{"compound": "V15Ru intermetallic", "space_group": "Pm-3m, #221", "system": "neutral vanadium vacancy defect (site 4 of 4), periodic cell with 32 atoms", "method": "r2SCAN+SOC", "DOS near E_F (about ±0.4 eV) [states/eV per atom]": 1.332}
{"compound": "Ba2YO3F", "space_group": "P4/nmm", "system": "Sr substituting for Ba (5-fold site), 1 in 8", "method": "LDA", "remark": "doubtful: it includes the strain energy of another functional's geometry", "substitutional energy [eV]": 0.07}
{"compound": "Sc2ZrCo3", "space_group": "P4/mmm", "system": "(101) surface, 11.8 Å film", "method": "PBEsol+DMFT", "largest long-lived d-shell local moment in the paramagnetic state [μB]": 0.466, "largest instantaneous d-shell magnetic moment [μB]": 1.491, "mass enhancement factor": 1.631}
{"compound": "rubidium zinc germanide Rb2ZnGe", "space_group": "Cmcm, #63", "system": "neutral Rb self-interstitial, periodic cell with 32 atoms", "method": "PBE0", "remark": "doubtful", "total spin moment per cell [μB]": 1}